Calculated properties

diamond cubic Si, substitutional Al impurity next to a substitutional B impurity, charge -1, C3v symmetry; PBEsol at r2SCAN's lattice; mean distance from B to 3 Si neighbours (for the defect's B, 64-site cell, one k-point) 2.040 Å; bond length Al-B (at the defect, 64-site cell, one k-point) 2.204 Å
4H-SiC (P63mc), B on C's site next to Si on C's site, 4H polytype, charge +1, C1 symmetry; PBEsol at r2SCAN's lattice; mean distance from B to 3 Si neighbours (for the defect's B) 1.942 Å